1. IrLi2I5Br [Cm]: MACE-MPA-0 (machine-learned potential) (remark: doubtful: it includes the strain energy of another functional's geometry) mixing energy relative to Li2IrBr6 and Li2IrI6 in the P-31m structure 1.629 meV per atom